ordered Sn0.75Si0.75Ge0.5C [P3m1]; MS2 (remark: doubtful: the average over energy may be far from the value at the Fermi level itself, and can even change the other way); DOS within ~0.4 eV of E_F 0.140 states/eV per atom
LaHF [F-43m], at p = 12 GPa; PW91+U; mean atomic volume 14 Å3/atom
SiO2 [Fd-3m], +1% biaxial strain in the (110) plane; HSE06 hybrid DFT; computed energy gap 7.0 eV; vs observed: unstrained SiO2 (quartz, P3121): band gap = 9.0 eV (approximate)
Hf2ZrV [Imm2], -0.5% (001) biaxial strain; DFT (PBE); DOS within ~0.2 eV of E_F 1.363 states/eV per atom; ⟨v_F⟩ 2.242 10⁵ m/s; spin polarization near the Fermi level -32.27 %; largest on-site spin moment 1.377 μB; energy difference ΔE with respect to the unstrained lattice 0.303 meV atom⁻¹; average of the two in-plane principal stresses (tension taken as positive) -0.376 GPa